Computed values

[PET-MAD-S 1.6+D3(BJ) (machine-learned potential)] TlGaSSe (P63mc), +3.6% biaxial strain in the (0001) plane: minimum optical phonon frequency ω_min at the Γ point (imaginary modes negative) = 18.90 cm-1
[DFT-LDA] monoclinic Si2SeO3 (#5) (remark: doubtful: it includes the strain energy of another functional's geometry): E_f = -2.3 eV per atom
[HSE12s] monoclinic Ag2HgGeSSe3 (#8), (001)-plane biaxial strain: +1%: theoretical Eg^dir = 0.828 eV
[HSE] tetragonal ordered TaSi1.5Ge0.5C2 (#119), (110)-plane biaxial strain: -4.5%: DOS near EF (about ±0.2 eV) = 0.371 states/eV per atom, half-trace of the in-plane stress tensor (compression negative) = -9.531 GPa
[PBE0] beta-silicon nitride: theoretical energy gap = 6.6 eV; vs experiment: Si3N4 (amorphous): band gap = 5.0 eV (298 K)
[rVV10] HfPt4Se9Te (P3m1), +0.8% biaxial strain in the (0001) plane: theoretical energy gap = 0.0 eV
[r²SCAN] tetragonal LuSeF (#129): E_f = -3.1 eV per atom
[GGA-PBEsol] trigonal Sn7Ge4Si (#156), (0001)-plane biaxial strain: +1.6%: volume per atom = 30 Å^3/atom
[GGA-PBEsol] triclinic CdAl5 (#2) (remark: without LO-TO splitting): ω_max(Γ) = 299 cm-1
[r²SCAN] tetragonal Mg2AgGaS4 (#121): static εr = 7
[HSE] rhombohedral YAlO3 (yttrium orthoaluminate) (#167), (0001)-plane biaxial strain: +1.2%: theoretical Eg^dir = 6.716 eV, E(ε) − E(0) = 4.382 meV per atom, half-trace of the in-plane stress tensor (compression negative) = 6.037 GPa
[r²SCAN] Rb2LuAgCl6 (Fm-3m): minimum optical phonon frequency ω_min at the Γ point (imaginary modes negative) = -46.19 cm-1